DFT results

Compound, System, Theory, Remark, (+2/+1) charge transition level above the a-InGaZnO4 VBM [eV], (+1/0) charge transition level above the a-InGaZnO4 VBM [eV]
V_O with 2 added F near the a-SiO2/a-InGaZnO4 interface, at a depth of 0.3 Å in amorphous SiO2 from interface 1, HISS, one site in one model; the same calculation in HSE06 missed its lab check, 0.40, 1.20